DFT results

1. Fe<sub>2</sub>CoAu (Pmmm): PET-OMat-S (machine-learned potential) formation enthalpy 0.08 eV/atom
2. InBP<sub>2</sub> (R3m), (11-20) facet, thickness t = 3.7 Å: PBEsol VBM depth below vacuum 5.40 eV